Computed values

crystal & case & method & remark & In 1s binding energy shift without final-state effects, relative to the In average in the defect-free film [eV] & change in the atom's initial-state In 1s binding energy on introducing the defect [eV] \\
\hline
a-InGaZnO₄ (cooling rate 3 K/ps) & In atom (bonded to 5 O; 3.98 Å from the defect) at an O vacancy (charge 0; the missing O was bonded to 2 In, 1 Ga and 1 Zn; nearest metals Zn at 1.5 Å, In at 1.9 Å, Ga at 2.1 Å, In at 3.0 Å and Ga at 3.6 Å) & DFT-r2SCAN & not checked against measurements; a learned potential made the glass; includes a lasting rearrangement of the glass; with the core hole its sign may differ & -0.24 & -0.01 \\